thermal ALD of Ru on Ru(10-11) from Ru(C6H6)(chd), then NH3, doses: 10 Pa for 2 s then 100 Pa for 10 s, with 5 s purges, chd: 1,3-cyclohexadiene
functional: a mean-field microkinetic model on r2SCAN+rVV10//rev-vdW-DF2 (worse than guessing on published processes)
remark: this model missed its lab check; the model has no sink for the precursor's carbon, so any that stays limits growth; self-limited growth, with solid C favoured; growth that counts as self-limited may still rise with the dose
net GPC (Ru, 400 °C): 1.2 atoms/nm²